Computed values

U₄ReOsAl₆ (P3̄m1, No. 164) / rVV10 (remark: doubtful: the cell and its end members may not have kept one structure) / energy of mixing from U2OsAl3 and U2ReAl3 in the P63/mmc structure 0.516 meV/atom